Calculated properties

Q: What does r2SCAN+D3(BJ) give for C₅H₅ClIAs (P2₁/m, monoclinic)?
A: The theoretical density is 2.317 g/cm^3, the mean NN distance is 1.300 Å, the a is 7.442 Å, the b is 6.592 Å, the c lattice constant is 8.889 Å and the lattice parameter β (conventional cell) is 96.33 deg.

Q: What does optB86b-vdW give for InLuSn₂ (P4/nmm, tetragonal)?
A: The density of electronic states g(E) within roughly 0.2 eV on either side of the Fermi level is 0.438 states/eV per atom.

Q: What does GGA-PBEsol give for Fe₂P₂U (P4/nmm, tetragonal)?
A: The bulk modulus B is 231 GPa.

Q: What does SCAN give for Ca₂SrTe₃ (P3̄m1, trigonal)?
A: The V/N is 34.1 Å³/atom.

Q: What does PET-OMat-S (machine-learned potential) give for C₅GeSi₄Sn₂ (Pmm2, orthorhombic)?
A: The GH is 79.64 GPa, the Hill-averaged Young's modulus is 200.3 GPa, the isotropic Poisson ratio (VRH) is 0.257, the empirically predicted hardness HV is 12.03 GPa, the longitudinal sound speed in the polycrystalline material is 7.067 km/s and the isotropic aggregate VS is 4.040 km/s.

Task: estimate the r²SCAN result for Cr₅Si (Cmmm, orthorhombic) (at p = 5 GPa) (remark: doubtful).
Answer: density of electronic states g(E) within roughly 0.2 eV on either side of the Fermi level 0.407 states/eV per atom, near-EF spin polarization -80.39 % and maximum local spin moment 2.126 Bohr magnetons

Q: What does r²SCAN give for Ti2MoWAg6Al6 (Fmmm) (+1.2% uniaxial strain along [010]) (remark: doubtful: it relaxed to a cell whose proportions differ from the given one's by over 8%)?
A: The density of electronic states g(E) within roughly 0.4 eV on either side of the Fermi level is 0.628 states/eV per atom, the E(ε) − E(0) is -0.223 meV per atom and the uniaxial stress (+ tensile, − compressive) is -0.871 GPa.

Task: estimate the r²SCAN result for Ag₄GeS₆Si (P1, triclinic) (under uniaxial strain of +1% in the [100] direction).
Answer: a 6.593 Å, b 6.665 Å, c lattice constant 6.979 Å, theoretical density 4.618 g/cm^3, mean NN distance 2.268 Å and shortest S nearest-neighbour distance 2.079 Å

Q: What does optB88-vdW give for NbO₁₀Ta₃ (Cm, monoclinic)?
A: The theoretical Eg^dir is 1.976 eV.

Task: estimate the Stillinger-Weber (force field) result for Cd₃SSe₂TeZn (Amm2, orthorhombic).
Answer: GH 29.27 GPa, Hill-averaged Young's modulus 75.11 GPa, isotropic Poisson ratio (VRH) 0.283, longitudinal sound speed in the polycrystalline material 4.176 km/s, isotropic aggregate VS 2.298 km/s and θD from the mean sound velocity 254.3 K

Task: estimate the PBEsol+DMFT result for TaCo2 (Fd-3m) (+1.5% biaxial strain in the (001) plane, other dimensions held).
Answer: maximum long-time d-shell magnetic moment in the paramagnetic phase 0.260 Bohr magnetons, largest instantaneous d-shell magnetic moment 1.491 Bohr magnetons and quasiparticle mass renormalisation 1.393

Q: What does vdW-DF-cx give for LiAgB2S4 (I-4)?
A: The reciprocal of the direction-averaged inverse hole effective mass is 1.042 m_e.

Q: What does SevenNet-l3i5 (machine-learned potential) give for Mn2CoPd3 (Cmmm)?
A: The min. optical phonon freq. at Γ (imag. as negative) is 62.39 1/cm.

Task: estimate the mBEEF result for silicon(IV) sulfide (Pa3̄, cubic) (remark: doubtful: it includes the strain energy of another functional's geometry).
Answer: ΔE relative to C2/m 354.5 meV per atom

Q: What does HSE give for PbMg2As2O8 (R-3) (on the lattice of BaMg2As2O8)?
A: The theoretical Eg^dir is 5.088 eV.

Task: estimate the r²SCAN result for Al₄CuNi₅ (P4/mmm, tetragonal).
Answer: bulk modulus B 180 GPa